Simulation summary

With SevenNet-l3i5 (machine-learned potential), we obtain for a neutral Sn-on-Cu antisite in Ag2CuSnTe4 (I-42m) (32-atom cell, from the pure elements) a defect formation energy of -0.25 eV.
With PBEsol, we obtain for a neutral Fe vacancy (site 2 of 4) in Fe13Ir3 (P4/mmm) (32-atom cell, Ir-rich) a defect formation energy of 2.12 eV.
Calculations on the neutral Va_Zn defect (site 1 of 3) in GaSr4Zn3 (No. 25) (32-atom supercell, referenced to the pure elements) with rev-vdW-DF2 (remark: doubtful: it includes the strain energy of another functional's geometry) yield a defect formation energy of 0.77 eV.
With LDA, we obtain for a neutral Sb interstitial in In3As2Sb (P-3m1) (24-atom cell, from the pure elements) a defect formation energy of 1.64 eV.
With r²SCAN, we obtain for the neutral Hf_V defect in C2Hf5N4V (No. 156) (48-atom supercell, referenced to the pure elements) (remark: doubtful: the cells may differ in a second way, such as a distortion that only some of them made, so their differences needn't come from the stated change) a defect formation energy of -1.64 eV.
With PET-MAD-S 1.6 (machine-learned potential), we obtain for the neutral Rb_i defect in As2Cu3KRb2 (No. 166) (32-atom supercell, referenced to the pure elements) a defect formation energy of 1.08 eV.
Calculations on the neutral Sr_Ba defect in Ba2O8SrV2 (No. 166) (26-atom supercell, referenced to the pure elements) with PBEsol yield a defect formation energy of 0.16 eV.
Calculations on the neutral Va_Hf defect (8-fold site) in Hf5In3 (No. 193) (In-rich environment, 32 atoms per supercell) with TM (remark: doubtful: it includes the strain energy of another functional's geometry) yield a defect formation energy of 2.13 eV.
Calculations on the neutral Va_Ir defect in AlF6Ir (No. 148) (32-atom supercell, referenced to the pure elements) with r2SCAN+D3(BJ) yield a defect formation energy of 4.52 eV.
Calculations on the neutral Va_Sc defect (14-fold site) in Cu2IrSc4Zn (No. 166) (32-atom supercell, referenced to the pure elements) with PBEsol yield a defect formation energy of 2.90 eV.
Calculations on the neutral Va_Zn defect (site 2 of 3) in HgS3Zn2 (No. 25) (48-atom supercell, referenced to the pure elements) with PET-OMat-S (machine-learned potential) yield a defect formation energy of 3.30 eV.
With MACE-MPA-0 (machine-learned potential), we obtain for the neutral Mg_In defect (site 2 of 5) in In12La3Mg (No. 123) (32-atom supercell, referenced to the pure elements) a defect formation energy of -0.15 eV.
Calculations on the neutral Va_N defect (site 1 of 4) in Hf5N4O6Zr (No. 8) (32-atom supercell, referenced to the pure elements) with MACE-MPA-0 (machine-learned potential) yield a defect formation energy of 4.26 eV.
With PET-OMAD-S (machine-learned potential), we obtain for a neutral As-on-Al antisite (next to 6 As) in Al2PAs (R-3m) (32-atom cell, from the pure elements) a defect formation energy of 0.85 eV.
Calculations on the neutral Va_Ta defect (site 2 of 2) in SSe7Ta2W2 (No. 156) (48-atom supercell, referenced to the pure elements) with rVV10 yield a defect formation energy of 3.23 eV.
Calculations on a neutral Hf vacancy (site 1 of 2) in Hf3GeO8 (P2/m) (24-atom cell, from the pure elements) with PBEsol yield a defect formation energy of 16.91 eV.
With HSE06, we obtain for the neutral Va_Ta defect (site 2 of 2) in NbRh2Ta5 (No. 115) (32-atom supercell, referenced to the pure elements) (remark: doubtful: it includes the strain energy of another functional's geometry) a defect formation energy of 3.76 eV.
Calculations on the neutral Va_N defect (next to 1 Sc and 5 Y) in GaN6Sc2Y3 (No. 8) (36-atom supercell, referenced to the pure elements) with r²SCAN yield a defect formation energy of 4.22 eV.
Calculations on a neutral Ti-on-In antisite in Ti3Rh2In3 (P-62m) (24-atom cell, from the pure elements) with r2SCAN+SOC yield a defect formation energy of 0.86 eV.
Calculations on the neutral Va_Se defect (site 3 of 3) in SSe3W2 (No. 44) (24-atom supercell, referenced to the pure elements) with MACE-MPA-0 (machine-learned potential) (remark: doubtful: it includes the strain energy of another functional's geometry) yield a defect formation energy of 2.29 eV.
Calculations on the neutral Va_Te defect (next to 3 Pb and 3 Sr) in Pb2SrTe3 (No. 164) (24-atom supercell, referenced to the pure elements) with HSE06 yield a defect formation energy of 3.08 eV.
Calculations on the neutral Va_Tc defect in Br3Tc (No. 59) (Br-rich environment, 32 atoms per supercell) with PET-OMat-S (machine-learned potential) (remark: doubtful: it includes the strain energy of another functional's geometry) yield a defect formation energy of -1.99 eV.
With MACE-MPA-0 (machine-learned potential), we obtain for the neutral Va_Rh defect in Al3RhRu2 (No. 164) (36-atom supercell, referenced to the pure elements) a defect formation energy of 2.71 eV.
Calculations on the neutral Sc_Pt defect (site 2 of 4) in Ca2P3Pt7Sc (No. 119) (26-atom supercell, referenced to the pure elements) with r²SCAN yield a defect formation energy of 0.71 eV.